Calculated properties

With DFT (PBEsol), we obtain for La6IrO12 (space group R-3, No. 148) (+2% (0001) biaxial strain) a largest spin moment on one atom of 1.533 μB, a median energy of the optical transitions of 5.963 eV, an energy relative to the unstrained cell of 8.029 meV/atom and a mean in-plane stress, positive in tension of 4.160 GPa.

Calculations on VPtAl (space group P63/mmc) (spins alternating (10-10) planes) with DFT (PBEsol) (remark: doubtful) yield a largest spin moment on one atom of 0.399 μB.

Calculations on Cs5CoSO2 (space group P4/mmm) with DFT (PBEsol) yield a largest spin moment on one atom of 1.728 μB, a shear modulus (Hill average) of 8.03 GPa, a Young's modulus (Hill average) of 21.49 GPa, an elastic constant C11 of 38.12 GPa, an elastic constant C12 of 8.68 GPa and an elastic constant C13 of 15.15 GPa.

Calculations on VOF2 (space group Imm2, No. 44) (udud magnetic order) with B3LYP yield a largest spin moment on one atom of 1.064 μB and an energy relative to the parallel start of -0.259 meV per V atom.

Calculations on alpha-O (space group C2/m) (+1% uniaxial strain along [010]) with PBEsol+SOC yield a largest spin moment on one atom of 0.806 μB and a largest orbital moment on one atom, in size of 0.001 μB.

Calculations on CsNiO2 (space group Cmcm, No. 63) ((110)-layered antiferromagnetic order) with r2SCAN meta-GGA yield a largest spin moment on one atom of 0.632 μB and an energy relative to the ferromagnetic start of -0.83 meV per Ni atom.

Calculations on CrPd6Zn (space group P4/mmm) (spins parallel) with AM05 yield a largest spin moment on one atom of 2.348 μB.

With HSE06 hybrid DFT, we obtain for VSe (space group Cmcm) a largest spin moment on one atom of 2.561 μB.

Calculations on CaRhF6 (space group R-3, No. 148) with r2SCAN meta-GGA yield a largest spin moment on one atom of 0.749 μB.

Calculations on CoIn2PbO6 (space group R3, No. 146) with HSE06 hybrid DFT yield a largest spin moment on one atom of 2.723 μB.

With r2SCAN meta-GGA, we obtain for LiRuSi2O6 (space group R3, No. 146) a largest spin moment on one atom of 0.686 μB.

Calculations on BaFePtO6 (space group P-31c, No. 163) (in the ferromagnetic phase) with HSE06 hybrid DFT yield a largest spin moment on one atom of 2.790 μB.

Calculations on RuNi2Ga (space group P4/mmm, No. 123) (constrained to the FeNi2Ga lattice) with HSE06 hybrid DFT (remark: doubtful) yield a largest spin moment on one atom of 1.358 μB.

With optPBE-vdW, we obtain for rhombohedral NiLa2MnO6 (space group R-3) a largest spin moment on one atom of 2.881 μB. In experiments on NiLa2MnO6 (double perovskite), the ordered moment is 3 μB (ceramic, for Mn, neutron diffraction).

Calculations on Sc3FeO6 (space group R-3) with HSE03 (remark: not the ground state) yield a largest spin moment on one atom of 4.223 μB.

With r²SCAN+D3(BJ), we obtain for C8H20AsLiO4 (space group C2/c, No. 15) (at 9 GPa) (remark: doubtful: the result may have an error that comes from the set-up or the analysis) a largest spin moment on one atom of 0.817 μB.